First-principles data

formula; space group; system; theory; calculated bandgap energy [eV]; experimental value
CsRhSe2; No. 164; (11-20) facet, thickness t = 11.6 Å; PBEsol; 0.33; -
ZrGeSSe3; No. 1; -; r²SCAN+D3(BJ); 0.00; -
Ba2TeH2; No. 139; -; HISS+SOC; 2.40; -
TiRuCoGe; No. 216; -; HSE06; 0.00; -
Rh2Ni3; No. 166; -; LDA (VWN); 0.00; -
VB; P21/m; -; TASK; 0.00; VB (Cmcm): band gap = 0 eV (metallic, no gap)
TiTe4; -; (110)-cut slab, about 14 Å thick, with selenium in place of the outermost tellurium; LDA; 0.00; -
IrPTe; No. 29; (010) facet, thickness t = 6.1 Å; r2SCAN; 1.01; -
TiTaNbMo6; No. 42; (110) facet, thickness t = 8.6 Å; optB88-vdW; 0.00; -
Sc2SiS; -; (11-20)-cut slab, around 7 Å thick, {110} surface in the parent cubic setting, substitutional Ga on the outermost Sc sites; HSEsol+SOC; 0.00; -
NpPd2Ge2; No. 139; -; r2SCAN; 0.00; -
Mn2Co4Ga2C; I4/mmm; (101) surface, 12.6 Å film; PBEsol; 0.00; -